First-principles data

Calculations on Fe3 Ga2 Mn1 (space group C2/c, no. 15) with r2SCAN yield a density ρ of 7.97 g cm⁻³, an energy above the lowest-energy combination of other phases of 76 meV per atom, a cohesive energy E_c of 3.90 eV atom⁻¹ and a DOS at the Fermi level of 0.38 per eV per atom. Calculations on Ge2 N3 Ti4 (space group P6_3/mmc, no. 194) with r2SCAN yield a density ρ of 5.86 g cm⁻³, an energy above the lowest-energy combination of other phases of 63 meV per atom, a cohesive energy E_c of 5.93 eV atom⁻¹ and a DOS at the Fermi level of 0.45 per eV per atom. With r2SCAN, we obtain for O6 Pb2 Tc1 Zr1 (space group P2_1/c, no. 14) a density ρ of 8.67 g cm⁻³, an energy above the lowest-energy combination of other phases of 24 meV per atom and a cohesive energy E_c of 5.57 eV atom⁻¹. With r2SCAN+rVV10, we obtain for TlBi4V5W4O32 (space group P1) a density ρ of 7.27 g cm⁻³, an energy above the lowest-energy combination of other phases of 39 meV per atom and a cohesive energy E_c of 5.67 eV atom⁻¹. With r2SCAN, we obtain for Ba2 O9 Sr3 (space group I4/mmm, no. 139) a density ρ of 5.14 g cm⁻³, an energy above the lowest-energy combination of other phases of 51 meV per atom and a cohesive energy E_c of 4.67 eV atom⁻¹. With r2SCAN+rVV10, we obtain for Bi5 Te6 (space group Cm, no. 8) (spin polarization neglected) a density ρ of 6.78 g cm⁻³ and a cohesive energy E_c of 2.69 eV atom⁻¹. With r2SCAN, we obtain for PdCr2O6 (space group Cmmm) a density ρ of 5.79 g cm⁻³, a cohesive energy E_c of 4.72 eV atom⁻¹ and a DOS at the Fermi level of 0.062 per eV per atom. Calculations on La1 Mg1 Pd1 (space group P-62m, no. 189) with r2SCAN+rVV10 yield a density ρ of 6.30 g cm⁻³, an energy above the lowest-energy combination of other phases of -10 meV per atom, a cohesive energy E_c of 4.13 eV atom⁻¹ and a DOS at the Fermi level of 0.71 per eV per atom. With r2SCAN, we obtain for Si3B2N6 (space group I-43m) a density ρ of 2.62 g cm⁻³, an energy above the lowest-energy combination of other phases of 218 meV per atom and a cohesive energy E_c of 6.11 eV atom⁻¹. Calculations on Bi2 S2 Te1 (space group P3m1, no. 156) with rev-vdW-DF2 yield a density ρ of 6.98 g cm⁻³ and an energy above the lowest-energy combination of other phases of 19 meV per atom. With r2SCAN, we obtain for orthorhombic BaZn2As2 a density ρ of 5.96 g cm⁻³ and an energy above the lowest-energy combination of other phases of -113 meV per atom. With r2SCAN, we obtain for Cs4 Ga3 In1 Se8 (space group Cc, no. 9) a density ρ of 4.64 g cm⁻³, an energy above the lowest-energy combination of other phases of 3 meV per atom and a cohesive energy E_c of 3.29 eV atom⁻¹. With r2SCAN, we obtain for In3 O20 Rb2 Re5 (space group C2/c, no. 15) a density ρ of 5.38 g cm⁻³, an energy above the lowest-energy combination of other phases of 116 meV per atom and a cohesive energy E_c of 5.21 eV atom⁻¹. With r2SCAN, we obtain for B36 H1 Mo36 (space group I-4m2, no. 119) (spin polarization neglected) a density ρ of 8.58 g cm⁻³, a cohesive energy E_c of 6.36 eV atom⁻¹ and a DOS at the Fermi level of 0.31 per eV per atom. With r2SCAN, we obtain for TiTaNbMo2Tc2 (space group R3m) a density ρ of 10.60 g cm⁻³, an energy above the lowest-energy combination of other phases of 31 meV per atom, a cohesive energy E_c of 6.49 eV atom⁻¹ and a DOS at the Fermi level of 0.36 per eV per atom. With r2SCAN, we obtain for WO3 (space group P6mm) a density ρ of 6.34 g cm⁻³, an energy above the lowest-energy combination of other phases of 19 meV per atom and a cohesive energy E_c of 6.42 eV atom⁻¹. In the lab, WO3 (P21/c) shows a density of 7.16 g/cm³ and a cohesive energy of 2439.8 kJ/mol (standard enthalpy of atomisation at 298 K). With r2SCAN+rVV10, we obtain for NaGaSe2 (space group I4/mcm) a density ρ of 4.60 g cm⁻³, an energy above the lowest-energy combination of other phases of 10 meV per atom and a cohesive energy E_c of 3.39 eV atom⁻¹. Calculations on Ag7PSe6 (space group P213) with r2SCAN yield a density ρ of 6.59 g cm⁻³, an energy above the lowest-energy combination of other phases of -19 meV per atom and a cohesive energy E_c of 2.93 eV atom⁻¹. Calculations on Pd1 Sn1 Th1 (space group F-43m, no. 216) with r2SCAN yield a density ρ of 9.75 g cm⁻³, an energy above the lowest-energy combination of other phases of -116 meV per atom and a cohesive energy E_c of 5.39 eV atom⁻¹. With r2SCAN, we obtain for B2 N3 Si1 (space group P-6, no. 174) a density ρ of 2.43 g cm⁻³, an energy above the lowest-energy combination of other phases of 103 meV per atom and a cohesive energy E_c of 6.43 eV atom⁻¹. Calculations on Ca3 Mg1 Te4 (space group I4/mmm, no. 139) with r2SCAN yield a density ρ of 4.37 g cm⁻³, an energy above the lowest-energy combination of other phases of 48 meV per atom and a cohesive energy E_c of 3.79 eV atom⁻¹. With r2SCAN+rVV10, we obtain for Cl10 La12 O25 W4 (space group P1, no. 1) a density ρ of 6.38 g cm⁻³, an energy above the lowest-energy combination of other phases of 40 meV per atom and a cohesive energy E_c of 6.58 eV atom⁻¹. Calculations on In1 Te1 (space group P2/m, no. 10) with r2SCAN+rVV10 yield a density ρ of 5.53 g cm⁻³, an energy above the lowest-energy combination of other phases of 12 meV per atom and a cohesive energy E_c of 2.98 eV atom⁻¹. In experiments on In1 Te1 (tetragonal, I4/mcm), the density is 6.29 g/cm³. With r2SCAN+rVV10, we obtain for chalcopyrite AgAlS2 (space group I-42d, no. 122) a density ρ of 3.95 g cm⁻³, an energy above the lowest-energy combination of other phases of -62 meV per atom and a cohesive energy E_c of 4.16 eV atom⁻¹. In experiments on it, the density is 3.94 g/cm³ (chalcopyrite).